Computed values

crystal; system; theory; remark; equilibrium charge state for EF = E_VBM of a-InGaZnO4 [e]; stable charge state at the CBM of amorphous InGaZnO4 [e]
an O vacancy with added H near the interface of amorphous Al2O3 on amorphous InGaZnO4; 6.6 Å into the amorphous InGaZnO4 from interface 2; HISS; "one site in one model; shallow levels aren't counted; the passivant doesn't stay bonded at the defect; includes a wider rearrangement of the stack"; 3; 1
Sn on Ga's site with added H near the interface of amorphous SiO2 on amorphous InGaZnO4; 0.2 Å into the amorphous InGaZnO4 from interface 1; TASK; "one site in one model; shallow levels aren't counted"; 2; 0.00
V_O near the a-HfO2/a-InGaZnO4 interface; 2.4 Å into the amorphous InGaZnO4 from interface 1, at a site bonded to 1 Ga + 2 In + 1 Zn; TASK; "one site in one model; shallow levels aren't counted; includes a wider rearrangement of the stack; a lower structure may be missing"; 2; 0.00